Calculated properties

| compound | symmetry | system | theory | remark | result |
|---|---|---|---|---|---|
| hydroxyl-covered hexagonal La2O3(0001) bearing 10.0 OH groups per square nanometer | - | surface O atom (bonded to H and 3 La; donating an H bond to O; 0.8 Å below the adsorbate-free surface's top heavy atom) beside reacted HCOOH (split into CHO2 (on La) and H (on O)), θ = 0.83 nm⁻² | HSE06 ΔSCF on r2SCAN+rVV10 geometries | its lab check passed, but had no case like this; one of several forms of this termination; the surface is metastable, as it has a lower form; other products may be lower; a little less sure, as it converged slowly | O 1s binding energy (referenced to the vacuum level of the adsorbate-free surface, calibrated to one measured line) 533.80 eV |
| F-covered α-quartz SiO2(0001) at 9.7 F nm⁻² | - | etch step (*O)2SiF2 + CF3(g) → (*O)SiF2(CF3) + *O• (CF3• breaking the Si-O back bond, from the Si side), cell area 1.44 nm² | rev-vdW-DF2//r2SCAN+rVV10 | not checked against measurements | ΔE_ads before reaction (negative if bound) -0.12 eV; energy of the product relative to the separated reactants 2.42 eV |
| monolayer ZrSSe on monolayer PtSe2, Se-Zr-S from the bottom, in AbC AbC stacking | - | atomic planes listed from the bottom, A/B/C for anions, layers strained to share one in-plane unit cell | DFT (LDA) | not checked against measurements; rough, as the gap is nearly or fully closed | valence band maximum with respect to the top-surface vacuum level -5.532 eV; energy of the conduction band bottom with the top-side vacuum level set to zero -5.428 eV |
| pristine β-Si3N4(0001) | - | C atom (in C2H8NSi; bonded to 3 H and N; one of 2 alike) of reacted SiH3(NMe2) (split into C2H8NSi (on N and Si) and H (on Si)), θ = 0.67 nm⁻² | r2SCAN ΔSCF on r2SCAN+rVV10 geometries | not checked against measurements; the surface is metastable, as it has a lower form; other products may be lower | core-level C 1s binding-energy shift (relative to C bonded to 3 H and N in gaseous SiH3(NMe2)) 0.26 eV; initial-state part of the C 1s shift (relative to C bonded to 3 H and N in gaseous SiH3(NMe2)) 1.60 eV; final-state (screening) part of the C 1s shift (relative to C bonded to 3 H and N in gaseous SiH3(NMe2)) -1.34 eV |
| reaction Ir(MeCp)(cod)* → Ir(cyclo[CH2CH2CHCHCH2CHCHCH])(MeCp)* + H* on Ir(100) | - | cod: 1,5-cyclooctadiene | RPBE//rev-vdW-DF2 | - | intrinsic activation energy of the surface step, from the adsorbed reactant 0.69 eV; E_TS relative to the gas-phase reactant 0.79 eV |
| Al(CH3)3F adsorbed on the Pt (111) facet | - | - | RPBE//rev-vdW-DF2 | the same calculation in rev-vdW-DF2 missed its lab check; a bond is so stretched that an adsorbate may be little more than its pieces | formation energy taking Al(s), CH4(g), HF(g) and H2(g) as the reference states 0.33 eV |
| amorphous InGaO_x (In/Ga = 1/2) | - | O atom (bonded to 2 In and 1 Ga; 3.88 Å from the defect) at interstitial H (charge +1; as a hydroxyl; nearest metals Ga at 2.5 Å, In at 2.9 Å, In at 2.9 Å, Ga at 3.0 Å and Ga at 3.2 Å) | DFT (r2SCAN) | not checked against measurements; a learned potential made the glass; the structure isn't a minimum in HSE06; without the cell's charged background, about 0.2 eV higher per unit of positive charge; with the core hole its sign may differ | initial-state O 1s core-level binding energy shift relative to the O average in the defect-free film -0.08 eV; initial-state chemical shift of the O 1s XPS binding energy from the same atom's defect-free value 0.04 eV |
| glassy In2O3 | - | O atom (neighbours In at 2.07 Å (which has 5 O), In at 2.12 Å (6 O), In at 2.15 Å (6 O); 2.21 Å from the defect) at an O vacancy (charge +2; the missing O was bonded to 3 In; nearest metals In at 2.0 Å, In at 2.1 Å, In at 2.2 Å, In at 3.4 Å and In at 3.6 Å) | DFT (r2SCAN) | such values missed their lab check; a learned potential made the glass | ¹⁷O C_Q 5.23 MHz; EFG asymmetry parameter η 0.47 |
| WN | Pm-3m | interstitial O, O takes a site of N and pushes that atom out, under 1 bar each of H2O and H2, if no compound forms | PBEsol on rescaled r2SCAN geometries | not checked against measurements; the lowest interstitial has a host atom off its site, which may take a high barrier to reach; in the undisturbed crystal it would dissolve less, bind to vacancies much more strongly and perhaps move faster | log10 of the oxygen solubility (atoms per host atom) at 100 °C -9.1; log10 of the oxygen solubility (atoms per host atom) at 400 °C -5.8; log10 of the oxygen solubility (atoms per host atom) at 800 °C -4.2 |
| formation of 2 OH_ads from H2O2_ads on the Rh(111) surface initially covered with 1.9 × 10¹⁴ Cp per cm² | - | A = 1.57 nm² | RPBE//rev-vdW-DF2 | any barrier to entering the layer is left out | E_TS relative to the gas-phase reactant 0.00 eV |
| a shorted capacitor of polar (Pca21) Hf0.5Zr0.5O2 (001) between W(110) electrodes | - | 8 cation planes thick, ordered alloy, bcc W strained to fit the film, abrupt single-domain model, polarization counted from cubic fluorite, with Zr in place of all the outermost cations at its top interface, polarized away from the top interface | TASK on r2SCAN+rVV10 geometries | not checked against measurements | change in the top electron barrier on going from the stoichiometric to the off-stoichiometric interface 0.04 eV |
| GaN (gallium(III) nitride) | - | Zn atom occupying a Ga lattice site adjacent to a Mg atom occupying a Ga lattice site, ground-state configuration in each charge state | hybrid DFT (HSE06) | the pair may not be bound; not checked against measurements | relaxation volume at charge -2, Fermi level at the top of the valence band 5.7 Å³; relaxation volume for q = -2, E_F at the CBM -6.5 Å³; sensitivity of the defect formation energy to biaxial tensile strain in the (001) plane, charge state -2, electron chemical potential at the VBM -75 meV/%; strain derivative of the defect formation energy for uniaxial stress along [100] (tensile strain positive), charge state -2, E_F at the VBM, minimum over defect orientations -26 meV/%; maximum strain derivative of the defect formation energy over orientations, uniaxial tension along [100], charge state -2, Fermi level at the VBM -24 meV/% |
| reaction Ni(Me-amd)2* → Ni(Me-amd)* + Me-amd* on Ni/Si-terminated NiSi(111) precovered with 2.6 H per nm² | - | 1.54 nm² cell, Me-amd: N,N'-dimethylacetamidinate | rev-vdW-DF2 | this method missed its lab check on clean surfaces' barriers; the saddle has no imaginary mode on a rigid slab | intrinsic activation energy of the surface step, from the adsorbed reactant 0.32 eV; E_TS relative to the gas-phase reactant -4.19 eV; coverage-induced shift of the transition-state energy from its clean-surface value, both relative to the gas phase 0.48 eV |
| a-InGaZnO (In:Ga:Zn = 3:2:1) | - | O atom (bonded to 1 In and 2 Ga; 2.29 Å from the defect) at interstitial H (charge -1; as H on metal; nearest metals In at 1.8 Å, Ga at 1.9 Å, Ga at 2.3 Å, In at 2.6 Å and Ga at 3.7 Å) | HSE06 on r2SCAN geometries | such values missed their lab check; a learned potential made the glass; usually not the lowest form at this charge; includes a lasting rearrangement of the glass | ¹⁷O C_Q 4.23 MHz |
| aluminum-substituted ZrO2 in the ferroelectric o-phase (Pca21) with a cation doping level of 6.25%, a compensating vacancy concentration of 1.56% of O sites and sequential dopant filling of adjacent (001) cation layers | - | Zr30Al2O63 cell at its equilibrium lattice parameters | DFT (LDA) | not checked against measurements | B_VRH 213 GPa; polycrystalline shear modulus in the Hill approximation 100 GPa |
| polar orthorhombic HfO2 (S.G. 29, Pca21), 3.12% O site vacancies, uncompensated | - | Hf32O62 supercell of a (111) film at 0% biaxial strain, uniform switching path where polar and spacer layers trade places in function | DFT (r2SCAN) | the same calculation in r2SCAN+rVV10 missed its lab check; another path to the same state is lower; real films switch at far lower fields | E_c (intrinsic, max. path slope, forward) 15.5 MV/cm; backward intrinsic coercive field (maximum-slope estimate from the switching path) 12.3 MV/cm |
| amorphous GaZnO_x (Ga/Zn = 5/1) | - | 60 Ga atoms, quenched structure 4, no defects | DFT (r2SCAN) | such values missed their lab check; a learned potential made the glass | mean absolute ⁷¹Ga NQCC (C_Q) over all Ga nuclei 16.4 MHz; mean absolute ⁷¹Ga C_Q of the 31 GaO4 sites 17.8 MHz; mean absolute ⁷¹Ga C_Q of the 28 GaO5 sites 15.3 MHz |
| water-induced splitting of the B(OH)2-OSi(OH)3 cluster (borosilicate glass model) at its B-O linkage in aqueous medium | - | associative mechanism, in pure water, 2 extra water molecules treated explicitly | ωB97M-V/SMD//B3LYP-D4 | this method missed its lab check; in ωB97M-V/SMD it lies below a neighboring minimum, so is no barrier from that side | free energy of the third activated complex (H transfer) relative to the sum of the individual reactant free energies at 25 °C 63.9 kJ/mol; Gibbs free energy of TS4 (B–O cleavage and H transfer) relative to the separated reactants at 25 °C 64.7 kJ/mol |
| m-hafnium dioxide | - | O vacancy adjacent to a Lu atom occupying a Hf lattice site, charge 0, spin 1/2, on the O site with 3 Hf at a mean 2.08 Å, about C1 symmetry, nucleus: O with 3 Hf at 2.10 to 2.26 Å and 1 Lu at 2.27 Å, 4.48 Å from the atom with the most spin | hybrid DFT (HSE06) | - | isotropic hyperfine interaction with the oxygen-17 nucleus -10.4 MHz; anisotropic ¹⁷O hyperfine coupling constant b (A∥ = a + 2b) -3.73 MHz; e²qQ/h for ¹⁷O 1.52 MHz; EFG asymmetry parameter η 0.22; Voronoi spin population of the atom 0.050 electrons; s contribution to the site's PAW-sphere spin magnetisation 0.001 electrons |
| amorphous ZnSnO3 | - | reaction Sn-O + HF → Sn-F + H-O of one molecule with one Sn-O bond, at one 2.08 Å bond picked as typical, with the attacked Sn bonded to 6 O, and the leaving O to 2 Zn and 2 Sn at angles of 100°, 102° and 129° to the bond | r2SCAN+rVV10 | this method missed its lab check on reaction energies; a learned potential made the glass; other bonds change too; the search is unsure in glasses with a metal; the molecule falls apart with no barrier; the attacked bond doesn't fully break; includes a lasting rearrangement of the glass | G(products) − G(reactants) at 25 °C with each gas at 1 bar 0.19 eV; G(products) − G(reactants) at 400 °C with each gas at 1 bar 0.76 eV; G(products) − G(reactants) at 900 °C with each gas at 1 bar 1.50 eV |
| polar orthorhombic (Pca21) HfO2 with Ce on 6.25% of the cation sites | - | uniform switching with polar-spacer interchange, (001) film, ε_biax = +3%, one quasirandom Hf30Ce2O64 cell | DFT (PBEsol) | the same calculation in r2SCAN+rVV10 missed its lab check; real films switch at far lower fields | E_c (intrinsic, max. path slope, forward) 26.7 MV/cm; backward intrinsic coercive field (maximum-slope estimate from the switching path) 28.8 MV/cm |
| the reaction N2O* → NO* + N* on Mo(110) precovered with 10.7 CO per nm² | - | 1.12 nm² cell | harmonic transition-state theory on RPBE//rev-vdW-DF2 | the barrier may be too high, as the path starts above the reactants' lowest state | log10 of the reverse rate constant in s⁻¹ at 300 °C, per site at unit coverages 0.2 |
| Si-O bond cleavage in the Si(OH)3-OC2H5 cluster model of deposited SiO2 by the OH⁻ anion in aqueous solution | - | extra explicit waters: 3, etchant: 1 M, mechanism: associative | DLPNO-CCSD(T)/CBS//B3LYP-D4 plus ωB97M-V/SMD solvation | this method missed its lab check | overall free-energy barrier ΔG‡ (25 °C, largest climb from the reactants or any earlier minimum) 51.5 kJ/mol; base-10 logarithm of the per-bond Eyring rate in s⁻¹ at 25 °C and an etchant concentration of 1 mol L⁻¹ 3.8 |
| MgSiO3 with an amorphous structure | - | reaction Si-O + H2 → Si-H + H-O of one molecule with one Si-O bond, for a representative 1.63 Å bond between the Si under attack (bound to 4 O) and the leaving-group O (bound to 1 Si and 2 Mg, at 117° and 125° to the bond) | r2SCAN on r2SCAN+rVV10 geometries | not checked against measurements; a learned potential made the glass; the search is unsure in glasses with a metal | E(pre-reaction complex) − E(empty glass) − E(free molecule) 0.48 eV |